DFT results

When the copper aluminum gallium sulfide Cu2AlGaS4 in I-4, tetragonal is calculated with r²SCAN, the total (electronic + ionic) dielectric constant is 8.8.
We ran PBEsol on BPSO3 in P1, triclinic and found that its total (electronic + ionic) dielectric constant is 6.1.